Simulation summary

1. an SnS-type monolayer of SnSiTe2 (Si and Te above, Sn and Te below), relaxed from a polar start: r2SCAN (remark: not checked against measurements; the polarization's branch is taken from another method; another form is lower than the polar one) 2D polarisation P∥ parallel to the layer 430 pC/m, metal-ion effective charge averaged over its polar off-centering 5.4 e